First-principles data

r2SCAN with HSE06 band edges predicts that Co on Sn's site in Mg6SnO8 [Fm-3m] (in the growth that favours it most) (remark: The perfect crystal gains by a distortion that a defect or a carrier set off in another calculation, so it is probably unstable at 0 K, and these numbers are for the undistorted form; Its formation energy is below zero at every Fermi level, so either the crystal takes up this defect in bulk, or a competing phase that would limit it isn't listed) has a formation energy with the Fermi level at midgap of -0.79 eV.
r2SCAN with HSE06 band edges gives an aluminum substitutional on germanium in Be<sub>2</sub>Ge<sub>2</sub>As<sub>3</sub>P [C2, no. 5] (at the chemical potential limit most favorable to the defect) a formation energy with the Fermi level at midgap of 0.04 eV.
r2SCAN with HSE06 band edges predicts that interstitial oxygen in Ga<sub>2</sub>BaSi<sub>2</sub>O<sub>8</sub> [C2/c, no. 15] (at the chemical potential limit most favorable to the defect) has a formation energy with the Fermi level at midgap of 2.80 eV.
r2SCAN+rVV10 with HSE06 band edges gives a phosphorus substitutional on selenium in Ga<sub>2</sub>TeSe<sub>4</sub> [I4/m, no. 87] (at the chemical potential limit most favorable to the defect) a formation energy with the Fermi level at midgap of 0.92 eV.
r2SCAN with HSE06 band edges gives a germanium substitutional on phosphorus in copper tin phosphide Cu<sub>4</sub>SnP<sub>10</sub> [R3m, no. 160] (Wyckoff position 9b at (0.17, 0.83, 0.33), most favourable chemical potential limit for the defect) a formation energy with the Fermi level at midgap of 0.82 eV.
r2SCAN+rVV10 with HSE06 band edges predicts that a lithium substitutional on strontium in strontium zinc phosphide Sr<sub>2</sub>ZnP<sub>2</sub> [Ibam, no. 72] (at the chemical potential limit most favorable to the defect) has a formation energy with the Fermi level at midgap of 0.89 eV.
r2SCAN with HSE06 band edges gives a fluorine substitutional on oxygen in perovskite ScYO<sub>3</sub> (growth environment most conducive to this defect, lattice site 4c (0.44, 0.25, 0.63)) (remark: further charges may be stable) a formation energy with the Fermi level at midgap of -1.01 eV.
r2SCAN with HSE06 band edges gives an aluminum substitutional on zinc in ZnAgPS<sub>4</sub> [Pna2<sub>1</sub>, no. 33] (at the chemical potential limit most favorable to the defect) (remark: further charges may be stable) a formation energy with the Fermi level at midgap of 1.01 eV.